First-principles data

Compound & Symmetry & System & Functional & Remark & d-orbital spin population in the atom's PAW sphere [electrons] \\
\hline
anatase TiO2 & I41/amd & Bi on Ti's site, charge 0, spin 1/2, about D2d symmetry, nucleus: Ti with 6 O at 1.89 to 2.04 Å, 3.85 Å from the atom with the most spin, mean of 4 alike & hybrid DFT (HSE06) & this charge is never the stable one & 0.019 \\